Calculated properties

| Compound | Case | Theory | Remark | P 2p BE shift referenced to the phosphorus-on-silicon defect with charge +1 [eV] |
|---|---|---|---|---|
| beta-silicon nitride | Ti replacing Si neighboring P replacing Si, charge +1, atom: P with 4 N at 1.62 to 1.67 Å, part of the defect | PBEsol ΔSCF on r2SCAN geometries | such values missed their lab check, which had only other elements | -0.22 |